Calculated properties

| Crystal | Symmetry | Method | Remark | Excess enthalpy over a mechanical mixture of P-42m AgIn5Se8 and P-42m AgAl5Se8 [meV per atom] |
|---|---|---|---|---|
| tetragonal AgAl3In2Se8 | #81 | SCAN | doubtful: it includes the strain energy of another functional's geometry | -3.299 |